{"compound": "Li4TaNb3O12", "space_group": "R3", "system": "point defect Ti(Nb), 3a position with (x, y, z) = (0, 0, 0.86)", "method": "r2SCAN with HSE06 band edges", "remark": "further charges may be stable", "number of unpaired electrons (q = +3)": 0.00, "number of unpaired electrons (q = +2)": 1, "number of unpaired electrons (q = -1)": 0.00}